First-principles data

At the PET-MAD-S 1.6 (machine-learned potential) level, ZnCdBr₄ (P222₁, #17) (remark: without LO-TO splitting) shows a highest zone-center phonon of 222 cm-1. According to r2SCAN, PtTe₂ (Pa3̄, #205) (remark: without LO-TO splitting) has a highest zone-center phonon of 151 cm-1. According to SevenNet-l3i5 (machine-learned potential), Cu₂Co₂PtNi (P4/mmm, #123) ((001) plane strained biaxially by -1%) (remark: without LO-TO splitting) has a highest zone-center phonon of 305 cm-1. According to PBEsol, Na₄AgCl₅ (R3̄m, #166) (remark: without LO-TO splitting) has a highest zone-center phonon of 246 cm-1.